According to HSE06 on r²SCAN geometries, an H atom (neighbours Zn at 1.57 Å (which has 2 O), In at 2.08 Å (4 O); nearest O at 2.75 and 2.81 Å) at an O vacancy holding one H (charge 0; as H on metal; the missing O was bonded to 1 In and 2 Zn; nearest metals Zn at 1.8 Å, In at 1.9 Å, Zn at 2.1 Å, Zn at 2.5 Å and Zn at 3.2 Å) in a-InGaZnO4 (low density, 5.24 g/cc) (remark: not checked against measurements; a learned potential made the glass; this form is never the stable one in HSE06) has an A_iso(¹H) of 3.9 MHz, a ¹H A-tensor principal value (smallest by absolute value) of 3.0 MHz, a ¹H hyperfine coupling tensor principal component (intermediate in magnitude) of 3.4 MHz and a ¹H hyperfine coupling tensor principal component (largest in magnitude) of 5.2 MHz.
According to r²SCAN, an H atom (neighbours Zn at 1.77 Å (which has 3 O), Zn at 1.87 Å (4 O); nearest O at 2.51 and 2.60 Å) with the most spin in its sphere at interstitial H (charge 0; as H on metal; nearest metals Zn at 1.8 Å, Zn at 1.9 Å, Zn at 3.0 Å, Ga at 3.2 Å and Zn at 3.3 Å) in amorphous GaZnO_x (Ga/Zn = 1/1) (remark: a learned potential made the glass; the structure isn't a minimum in HSE06; this form is never the stable one in HSE06) has an A_iso(¹H) of 733 MHz, a ¹H A-tensor principal value (smallest by absolute value) of 732 MHz, a ¹H hyperfine coupling tensor principal component (intermediate in magnitude) of 733 MHz and a ¹H hyperfine coupling tensor principal component (largest in magnitude) of 736 MHz.